Simulation summary

With r2SCAN+rVV10 with HSE06 band edges, we obtain for Tb_Sc in Rb2TbScTe4 [P2/m] (at the allowed chemical potentials that minimize its formation energy) a formation energy with Fermi level at valence band top (charge 0) of 0.01 eV.
Calculations on O_i in Sr7Zr(BO3)6 [R-3] (at the allowed chemical potentials that minimize its formation energy) with r2SCAN with HSE06 band edges (remark: further charges may be stable) yield a formation energy with Fermi level at valence band top (charge 0) of 2.30 eV, a formation energy with Fermi level at valence band top (charge -1) of 4.48 eV and a formation energy with Fermi level at valence band top (charge -2) of 7.16 eV.
With r2SCAN+rVV10 with HSE06 band edges, we obtain for Te on Se's site in Ba2GeTe2Se2 [P21/m] (in the growth that favours it most) a formation energy with Fermi level at valence band top (charge +1) of 0.37 eV, a formation energy with Fermi level at valence band top (charge 0) of 0.38 eV and a formation energy with Fermi level at valence band top (charge -2) of 3.61 eV.
Calculations on Sb_i in ordered Ga0.2Al0.8Sb [Imm2] (at the allowed chemical potentials that minimize its formation energy) with r2SCAN+rVV10 with HSE06 band edges yield a formation energy with Fermi level at valence band top (charge +1) of 2.67 eV, a formation energy with Fermi level at valence band top (charge 0) of 3.28 eV and a formation energy with Fermi level at valence band top (charge -1) of 4.08 eV.